Computed values

With DFT (LDA), we obtain for the B2 VFe(110) surface (thickness t = 6.0 Å) (remark: doubtful: it includes the strain energy of another functional's geometry) a surface energy of 2.79 J/m2.